First-principles data

CN6Ti7 in R-3m, rhombohedral, -2.4% uniaxial strain along [1-100] by DFT (r2SCAN) -> average strain perpendicular to the loading direction 0.562 %